Simulation summary

Q: What does r2SCAN give for the La-Mg-Ir compound La₂MgIr₂ (C2/c)?
A: The states at the Fermi level per eV per atom of its element (La 5d) is 0.44, the states at the Fermi level per eV per atom of its element (La 4f) is 0.044 and the states at the Fermi level per eV per atom of its element (Ir 5d) is 0.22.

Task: estimate the r2SCAN result for the W-Mn-Ni compound WMnNi₆ (P4/mmm).
Answer: states at the Fermi level per eV per atom of its element (W 5d) 0.63, states at the Fermi level per eV per atom of its element (Mn 3d) 0.054 and states at the Fermi level per eV per atom of its element (Ni 3d) 0.18

Task: estimate the r2SCAN result for the Sc-In compound Sc₇In₃ (Immm).
Answer: states at the Fermi level per eV per atom of its element (Sc 3d) 0.69, states at the Fermi level per eV per atom of its element (In 5s) 0.004 and states at the Fermi level per eV per atom of its element (In 5p) 0.15

Q: What does r2SCAN give for barium magnesium gold germanide (Ba₂MgAu₄Ge₃) (P4̄m2)?
A: The states at the Fermi level per eV per atom of its element (Ba 5d) is 0.46, the states at the Fermi level per eV per atom of its element (Au 5d) is 0.11, the states at the Fermi level per eV per atom of its element (Ge 4s) is 0.041 and the states at the Fermi level per eV per atom of its element (Ge 4p) is 0.53.

Q: What does r2SCAN give for the Sc-Mg-Zr compound ScMgZr₆ (Amm2)?
A: The states at the Fermi level per eV per atom of its element (Sc 3d) is 0.90 and the states at the Fermi level per eV per atom of its element (Zr 4d) is 0.88.

Q: What does r2SCAN give for the Fe-Pd compound FePd₈ (I4/mmm)?
A: The states at the Fermi level per eV per atom of its element (Fe 3d) is 0.31 and the states at the Fermi level per eV per atom of its element (Pd 4d) is 0.72.

Q: What does r2SCAN+rVV10 give for CsFeScSe3 (Cmcm)?
A: The states at the Fermi level per eV per atom of its element (Fe 3d) is 0.28, the states at the Fermi level per eV per atom of its element (Sc 3d) is 0.088 and the states at the Fermi level per eV per atom of its element (Se 4p) is 0.018.

Q: What does r2SCAN give for strontium copper silicide (Sr₃Cu₄Si₂) (C2/m)?
A: The states at the Fermi level per eV per atom of its element (Sr 4d) is 0.56, the states at the Fermi level per eV per atom of its element (Cu 3d) is 0.088 and the states at the Fermi level per eV per atom of its element (Si 3p) is 0.34.

Q: What does r2SCAN give for manganese iron boride (MnFe₂B₄) (Immm)?
A: The states at the Fermi level per eV per atom of its element (Mn 3d) is 0.40, the states at the Fermi level per eV per atom of its element (Fe 3d) is 0.53 and the states at the Fermi level per eV per atom of its element (B 2p) is 0.067.

Q: What does r2SCAN+U give for copper magnesium zinc oxide (CuMg₆ZnO₈) (P4/mmm)?
A: The states at the Fermi level per eV per atom of its element (Cu 3d) is 0.39, the states at the Fermi level per eV per atom of its element (Zn 3d) is 0.002 and the states at the Fermi level per eV per atom of its element (O 2p) is 0.028.

Q: What does r2SCAN give for Y₄GaGeN (Cmcm)?
A: The states at the Fermi level per eV per atom of its element (Y 4d) is 0.15, the states at the Fermi level per eV per atom of its element (Ga 4s) is 0.006, the states at the Fermi level per eV per atom of its element (Ga 4p) is 0.11, the states at the Fermi level per eV per atom of its element (Ge 4s) is 0.004, the states at the Fermi level per eV per atom of its element (Ge 4p) is 0.035 and the states at the Fermi level per eV per atom of its element (N 2p) is 0.011.

Q: What does r2SCAN give for the La-Mg-In compound LaMg₃In₂ (C2/m)?
A: The states at the Fermi level per eV per atom of its element (La 5d) is 0.90, the states at the Fermi level per eV per atom of its element (La 4f) is 0.081, the states at the Fermi level per eV per atom of its element (In 5s) is 0.032 and the states at the Fermi level per eV per atom of its element (In 5p) is 0.31.